Relaxed structures from a DFT study of these cases:
- an N dangling bond (backed by three Ga) with S in place of the N near the interface of SiO2 on the polar faces of Al0.25Ga0.75N
- an N dangling bond (backed by three Ga) near the interface of SiO2 on the polar faces of Al0.25Ga0.75N

They can include metastable forms and reference structures, such as a clean host or a free molecule. Learned potentials proposed many of the starting structures, and made any amorphous part.

A periodic cell (Al20Ga59H5N74O73SSi33), relaxed in HSE06:
265
Lattice="11.4786 0 0 -0.4415 11.4701 0 0.8757 -0.6175 24.9292" pbc="T T T"
S 7.244 1.941 0.459
N 8.516 7.151 0.497
N 2.309 8.833 0.461
N 4.623 11.034 0.577
N 9.461 4.178 0.702
N 0.189 6.459 0.728
N 5.434 7.94 0.695
N 6.243 4.937 0.766
N 3.305 5.728 0.754
N 7.796 10.296 0.831
N 1.913 0.405 0.886
N 10.429 1.127 0.945
N 1.047 3.396 0.871
N 10.773 9.557 0.859
N 4.119 2.709 0.96
Ga 10.307 7.709 1.243
Ga 4.093 9.288 1.217
Ga 3.775 0.847 1.311
Ga 8.048 5.393 1.262
Ga 1.937 7.044 1.291
Ga 7.244 8.485 1.299
Al 1.069 10.061 1.292
Ga 6.774 -0.035 1.38
Ga 2.786 3.988 1.445
Ga 11.193 4.721 1.361
Al 5.028 6.201 1.394
Al 9.5 10.853 1.424
Al 0.639 1.649 1.473
Ga 9.158 2.433 1.471
Ga 5.839 3.269 1.565
N 10.289 7.722 3.224
N 4.121 9.231 3.227
N 1.119 9.985 3.212
N 6.79 0.081 3.31
N 3.75 0.86 3.291
N 0.651 1.647 3.337
N 11.191 4.698 3.305
N 8.053 5.448 3.257
N 5.021 6.229 3.296
N 1.988 7.02 3.276
N 7.177 8.484 3.256
N 9.458 10.797 3.306
N 9.011 2.413 3.387
N 2.823 4.004 3.379
N 5.913 3.221 3.454
Ga 1.973 0.327 3.882
Ga 10.355 1.113 3.945
Al 6.338 4.995 3.945
Al 3.278 5.757 3.924
Ga 0.182 6.49 3.89
Ga 8.529 7.224 3.901
Al 5.44 7.998 3.873
Al 2.401 8.764 3.895
Ga 10.797 9.503 3.862
Ga 7.684 10.268 3.922
Ga 4.583 11.021 3.93
Ga 7.229 1.877 3.953
Ga 4.124 2.655 3.97
Ga 1.046 3.441 3.962
Ga 9.414 4.226 3.95
N 1.956 0.343 5.827
N 6.341 4.982 5.833
N 3.248 5.761 5.824
N 5.431 8.033 5.784
N 2.42 8.744 5.82
N 10.79 9.516 5.812
N 10.338 1.111 5.875
N 7.207 1.842 5.894
N 4.125 2.652 5.902
N 1.009 3.447 5.89
N 9.458 4.221 5.89
N 0.201 6.457 5.862
N 8.538 7.252 5.854
N 7.64 10.312 5.876
N 4.613 11.013 5.891
Al 1.942 6.988 6.429
Al 6.782 0.092 6.482
Ga 3.713 0.842 6.488
Ga 0.635 1.624 6.479
Ga 8.997 2.398 6.456
Ga 5.914 3.19 6.488
Ga 2.794 3.965 6.465
Al 11.2 4.702 6.464
Ga 8.095 5.472 6.527
Ga 5.025 6.256 6.509
Ga 10.318 7.749 6.464
Ga 7.19 8.511 6.501
Al 4.159 9.258 6.455
Ga 1.07 10.036 6.458
Ga 9.448 10.781 6.454
N 11.198 4.67 8.345
N 1.943 6.965 8.331
N 6.775 0.11 8.378
N 3.686 0.886 8.438
N 0.665 1.579 8.42
N 8.991 2.386 8.374
N 5.88 3.23 8.441
N 2.823 3.923 8.396
N 10.291 7.775 8.41
N 4.193 9.235 8.367
N 1.08 10.098 8.422
N 9.453 10.767 8.388
N 8.049 5.448 8.476
N 5.074 6.25 8.499
N 7.148 8.485 8.463
Al 4.13 2.679 8.938
Ga 0.13 6.466 8.941
Ga 2.396 8.766 8.914
Ga 10.323 1.103 8.971
Ga 7.221 1.912 9.02
Ga 1.045 3.392 9.039
Ga 9.429 4.166 9.017
Ga 3.29 5.688 9.031
Ga 7.672 10.285 9.001
Ga 4.576 11.044 9.024
Al 1.97 0.371 9.052
Al 6.333 4.954 9.135
Ga 8.528 7.244 9.107
Ga 10.793 9.54 9.08
Al 5.436 8.011 9.151
N 4.097 2.728 10.772
N 2.371 8.69 10.846
N 10.31 1.117 10.872
N 9.444 4.105 10.925
N 0.167 6.49 10.865
N 7.706 10.293 10.917
N 2.004 0.39 11.001
N 7.264 1.916 10.969
N 1.001 3.309 10.982
N 3.214 5.725 11.012
N 8.546 7.245 11.045
N 4.542 11.024 11.011
N 6.323 4.933 11.095
N 5.354 8.08 11.14
N 10.842 9.582 11.078
Al 1.888 6.956 11.166
Ga 6.804 0.113 11.513
Ga 3.814 1.003 11.497
Al 9.032 2.369 11.545
Ga 11.207 4.673 11.52
Ga 9.445 10.833 11.538
Al 0.557 1.538 11.554
Ga 5.829 3.082 11.569
Ga 2.758 3.893 11.643
Al 3.953 9.335 11.646
Ga 1.191 10.052 11.576
Ga 8.17 5.407 11.655
Ga 10.343 7.741 11.739
Ga 7.228 8.543 11.679
Ga 4.981 6.218 11.795
O 5.066 1.979 13.022
O 2.672 9.731 13.099
O 11.714 0.938 13.165
O 9.32 2.129 13.234
H 2.813 3.783 13.165
O 6.939 -0.068 13.282
O 11.379 5.141 13.257
H 10.545 7.853 13.258
O 8.692 5.244 13.37
O 7.527 8.919 13.445
O 4.975 6.051 13.621
O 9.081 11.038 13.722
Si 10.299 1.076 13.944
Si 7.497 10.41 14.03
Si 10.077 5.229 14.184
Si 5.191 2.263 14.633
O 3.258 7.688 14.629
Si 2.989 9.268 14.675
O 6.364 3.402 14.768
O 4.374 10.037 14.909
Si 4.126 6.35 14.956
O 3.717 2.703 15.134
O 10.156 3.993 15.214
O 2.988 5.215 15.218
O 10.076 6.54 15.169
O 5.595 1.005 15.547
O 10.628 1.45 15.477
O 6.908 10.47 15.547
O 1.146 3.225 15.676
Si 2.678 3.739 15.806
O 1.859 9.533 15.8
Si 5.363 10.908 15.843
O 7.732 5.573 15.88
Si 11.061 2.942 16.001
Si 7.106 4.061 16.06
O 5.023 6.562 16.329
Si 8.925 6.648 16.279
O 8.612 8.242 16.516
O 10.894 9.624 16.634
O 8.125 3.001 16.727
O 5.911 4.255 17.14
Si 0.943 9.367 17.144
Si 9.448 9.368 17.342
O 4.883 10.561 17.337
O 2.962 3.788 17.373
O 10.611 3.043 17.564
O 8.59 10.72 17.618
Si 5.568 5.748 17.657
O 9.442 6.153 17.731
O 1.06 7.911 17.891
Si 9.055 2.95 18.063
O 1.405 10.507 18.216
O 6.898 6.26 18.481
Si 3.11 4.597 18.738
O 4.37 5.619 18.723
O 9.852 8.89 18.838
Si 5.357 -0.467 18.89
Si 8.454 0.022 18.944
O 8.866 1.569 18.852
Si 8.407 5.756 18.911
O 1.809 5.528 18.968
O 4.464 0.876 19.094
O 8.562 4.145 19.055
O 6.881 -0.076 19.159
Si 1.362 7.053 19.261
Si 1.659 -0.399 19.736
O 3.364 3.409 19.789
O 4.432 9.716 19.769
O 2.059 1.155 19.91
Si 3.54 1.828 20.045
O 2.583 7.805 20
Si 9.928 9.819 20.172
O 8.641 10.769 20.249
O 11.171 10.835 20.171
O 8.884 6.477 20.268
O 11.553 6.885 20.25
Si 3.254 9.096 20.7
O 2.132 10.256 20.787
Si 10.163 7.106 21.038
O 10.011 8.698 21.312
O 4.246 1.837 21.487
O 5.754 -0.275 22.073
O 3.638 8.649 22.22
O 10.086 6.427 22.534
Si 5.211 1.146 22.557
O 6.4 1.974 23.246
O 6.155 8.616 23.155
O 10.321 1.956 23.328
O 5.388 4.233 23.275
O 11.496 4.331 23.298
O 1.576 7.317 23.259
O 8.81 4.111 23.441
O 2.781 4.696 23.382
O 7.403 6.24 23.41
O 7.812 10.802 23.42
O 1.58 0.866 23.529
Ga 6.056 10.364 23.477
O 4.67 6.63 23.576
O 8.781 8.28 23.591
Si 2.729 8.373 23.554
Ga 7.041 3.679 23.732
Ga 1.23 5.584 23.701
Si 8.969 6.692 23.678
O 2.047 9.858 23.692
O 10.377 10.336 23.68
O 4.154 0.652 23.759
Si 10.257 3.473 23.808
Si 6.162 7.227 23.847
Ga 11.309 0.592 23.887
Si 4.225 5.089 23.883
Si 8.897 9.814 23.98
Si 2.748 -0.063 24.057
H 1.953 2.76 24.776
H 11.6 9.036 24.769
H 5.101 2.131 24.877

A periodic cell (Al20Ga59H5N74O73SSi33, charge +2), relaxed in HSE06:
265
Lattice="11.4786 0 0 -0.4415 11.4701 0 0.8757 -0.6175 24.9292" pbc="T T T"
S 7.201 1.97 0.356
N 2.329 8.807 0.4
N 8.562 7.167 0.5
N 4.615 11.045 0.554
N 9.477 4.18 0.672
N 3.363 5.66 0.707
N 0.227 6.423 0.683
N 5.447 7.935 0.654
N 6.289 5.012 0.784
N 7.79 10.301 0.815
N 1.885 0.37 0.884
N 10.399 1.109 0.923
N 1.048 3.364 0.864
N 10.773 9.539 0.859
N 4.106 2.685 0.955
Ga 4.1 9.298 1.205
Ga 3.749 0.824 1.339
Ga 8.134 5.421 1.338
Ga 1.952 7.028 1.276
Ga 10.36 7.694 1.26
Ga 7.264 8.499 1.319
Al 1.067 10.027 1.308
Ga 6.771 -0.009 1.368
Ga 9.133 2.425 1.439
Ga 11.214 4.7 1.372
Al 5.035 6.239 1.434
Al 9.496 10.837 1.438
Al 0.61 1.624 1.482
Ga 5.838 3.275 1.521
Ga 2.77 3.939 1.483
N 2.01 7.002 3.237
N 10.309 7.704 3.216
N 7.185 8.476 3.25
N 4.132 9.223 3.196
N 1.129 9.964 3.205
N 6.791 0.089 3.283
N 3.745 0.851 3.287
N 0.645 1.633 3.331
N 9.001 2.409 3.346
N 11.199 4.686 3.296
N 8.069 5.447 3.27
N 5.026 6.228 3.296
N 9.461 10.784 3.303
N 5.917 3.233 3.404
N 2.825 3.996 3.382
Ga 1.968 0.314 3.9
Al 3.284 5.745 3.944
Ga 0.197 6.474 3.906
Ga 8.548 7.23 3.926
Al 5.449 8 3.893
Al 2.413 8.751 3.896
Ga 10.804 9.493 3.879
Ga 7.684 10.273 3.933
Ga 4.588 11.017 3.936
Ga 10.345 1.105 3.952
Ga 7.226 1.883 3.956
Ga 4.137 2.647 3.978
Ga 1.045 3.421 3.981
Ga 9.428 4.206 3.967
Al 6.345 4.989 3.961
N 1.958 0.334 5.827
N 6.348 4.975 5.831
N 3.255 5.753 5.824
N 5.438 8.028 5.783
N 2.429 8.732 5.807
N 10.795 9.508 5.811
N 10.337 1.107 5.868
N 7.208 1.84 5.881
N 4.135 2.646 5.893
N 1.015 3.437 5.892
N 9.465 4.211 5.887
N 0.212 6.448 5.856
N 8.547 7.248 5.857
N 7.641 10.309 5.87
N 4.618 11.006 5.879
Al 1.952 6.98 6.445
Al 6.785 0.089 6.493
Ga 3.716 0.836 6.5
Ga 0.635 1.614 6.496
Ga 8.998 2.39 6.475
Ga 5.918 3.184 6.509
Ga 2.8 3.955 6.483
Al 11.208 4.692 6.482
Ga 8.103 5.465 6.544
Ga 5.032 6.249 6.529
Ga 10.329 7.744 6.484
Ga 7.196 8.509 6.519
Al 4.163 9.252 6.468
Ga 1.077 10.026 6.472
Ga 9.452 10.775 6.468
N 1.949 6.957 8.331
N 6.779 0.106 8.378
N 3.69 0.881 8.438
N 0.668 1.572 8.425
N 8.994 2.379 8.381
N 5.885 3.223 8.447
N 2.828 3.915 8.403
N 11.203 4.664 8.352
N 10.299 7.768 8.416
N 4.198 9.23 8.367
N 1.086 10.09 8.423
N 9.458 10.761 8.39
N 8.055 5.441 8.479
N 5.079 6.244 8.502
N 7.155 8.48 8.466
Ga 2.4 8.756 8.928
Ga 10.326 1.095 8.989
Ga 7.226 1.905 9.04
Al 4.135 2.672 8.956
Ga 9.435 4.16 9.036
Ga 3.294 5.682 9.05
Ga 0.138 6.459 8.961
Ga 7.678 10.282 9.018
Ga 4.581 11.04 9.038
Al 1.975 0.364 9.066
Ga 1.049 3.384 9.059
Ga 8.535 7.238 9.122
Ga 10.798 9.535 9.098
Al 6.339 4.948 9.152
Al 5.442 8.007 9.163
N 4.103 2.721 10.785
N 2.375 8.68 10.85
N 10.313 1.111 10.883
N 9.447 4.1 10.939
N 0.173 6.483 10.877
N 7.712 10.289 10.927
N 2.01 0.383 11.008
N 7.268 1.91 10.98
N 1.004 3.302 10.996
N 3.219 5.719 11.022
N 4.546 11.019 11.015
N 6.328 4.927 11.103
N 8.552 7.239 11.052
N 5.36 8.075 11.14
N 10.846 9.577 11.086
Al 1.892 6.949 11.195
Ga 6.809 0.107 11.528
Ga 3.82 0.997 11.515
Ga 11.21 4.667 11.54
Al 0.561 1.528 11.571
Al 9.037 2.363 11.562
Ga 5.834 3.077 11.588
Al 3.958 9.328 11.648
Ga 1.198 10.045 11.589
Ga 9.45 10.827 11.563
Ga 2.763 3.886 11.658
Ga 8.173 5.404 11.673
Ga 7.233 8.537 11.69
Ga 4.989 6.215 11.805
Ga 10.347 7.735 11.754
O 5.076 1.978 13.037
O 2.68 9.721 13.091
O 11.713 0.914 13.174
O 9.326 2.122 13.249
H 2.819 3.776 13.18
O 6.929 -0.082 13.296
O 11.382 5.151 13.271
H 10.55 7.851 13.273
O 8.692 5.253 13.388
O 7.527 8.909 13.454
O 4.995 6.063 13.629
O 9.075 11.031 13.733
Si 10.302 1.066 13.959
Si 7.491 10.398 14.041
Si 10.078 5.235 14.199
Si 5.2 2.263 14.649
O 3.28 7.697 14.654
Si 2.979 9.269 14.671
O 6.372 3.401 14.793
O 4.342 10.064 14.932
Si 4.15 6.357 14.966
O 3.726 2.702 15.147
O 10.154 3.992 15.223
O 3.007 5.224 15.217
O 10.077 6.542 15.193
O 10.639 1.449 15.489
O 5.607 1.012 15.573
O 6.895 10.453 15.557
O 1.155 3.234 15.665
Si 2.684 3.749 15.794
O 1.804 9.532 15.75
Si 5.357 10.912 15.85
O 7.741 5.555 15.921
Si 11.073 2.946 16
Si 7.116 4.042 16.09
O 5.05 6.555 16.343
Si 8.923 6.643 16.298
O 8.564 8.228 16.524
O 10.833 9.62 16.622
O 8.137 2.982 16.756
Si 0.891 9.36 17.086
O 5.929 4.244 17.181
Si 9.392 9.363 17.338
O 2.959 3.809 17.368
O 4.878 10.568 17.355
O 10.638 3.055 17.569
O 8.541 10.718 17.633
Si 5.597 5.748 17.672
O 9.455 6.177 17.761
O 1.036 7.913 17.843
Si 9.09 2.95 18.074
O 1.358 10.484 18.174
O 6.915 6.252 18.531
Si 3.109 4.645 18.709
O 4.386 5.637 18.735
O 9.796 8.877 18.839
Si 5.342 -0.387 18.874
Si 8.43 0.053 18.946
O 8.927 1.572 18.881
Si 8.431 5.75 18.934
O 1.821 5.582 18.963
O 4.414 0.942 19.06
O 8.593 4.141 19.075
O 6.848 0.055 19.158
Si 1.371 7.105 19.22
Si 1.573 -0.385 19.659
O 1.919 1.193 19.717
O 3.316 3.455 19.783
Si 3.38 1.858 19.906
O 4.445 9.852 19.857
O 2.585 7.894 19.954
O 11.108 10.833 20.146
O 11.588 6.958 20.245
Si 9.861 9.82 20.156
O 8.923 6.431 20.325
O 8.566 10.756 20.257
Si 3.214 9.186 20.673
O 2.089 10.35 20.751
Si 10.198 7.139 21.022
O 9.963 8.714 21.318
O 3.889 1.758 21.45
O 5.982 0.102 22.194
O 3.596 8.75 22.221
Si 4.887 1.184 22.493
O 10.227 6.507 22.568
O 5.534 3.897 23.157
O 1.687 7.203 23.179
O 6.011 8.614 23.153
O 10.285 1.932 23.323
O 5.774 2.471 23.252
O 8.992 4.199 23.312
O 11.629 4.224 23.254
O 2.868 4.537 23.327
O 7.502 6.205 23.398
O 4.985 6.266 23.386
O 7.792 10.769 23.396
O 1.528 0.857 23.532
Si 2.676 8.39 23.521
Ga 6.03 10.397 23.493
O 8.663 8.264 23.583
O 4.063 0.514 23.719
Ga 1.306 5.507 23.67
Si 9.109 6.735 23.693
O 1.881 9.804 23.694
O 10.363 10.288 23.653
Si 10.354 3.448 23.786
Ga 7.314 4.324 23.833
Si 6.224 7.235 23.829
Ga 11.259 0.554 23.87
Si 4.258 4.933 23.898
Si 8.881 9.801 23.973
Si 2.632 -0.13 24.075
H 1.946 2.719 24.771
H 11.595 9.031 24.771
H 5.064 2.104 24.874
